Compound, Symmetry, Case, Functional, Electron affinity (EA) [eV], measured
HfZr₂S₆, -, freestanding sheet, PBE0@PBE, 4.44, -
anatase-type zirconium dioxide, -, "(001) surface, thickness t = 5.4 Å", PBEsol, 2.47, ZrO2 (phase not stated): electron affinity 2.5 eV
rutile titanium dioxide, P4₂/mnm, "(110) surface, thickness t = 6.4 Å", PBEsol, 4.99, "TiO2 (rutile, P42/mnm): electron affinity 4 eV"
SnSi₂Ge₃, Imm2, "(010) surface, 12.1 Å film with H-terminated surfaces", LDA, 3.39, -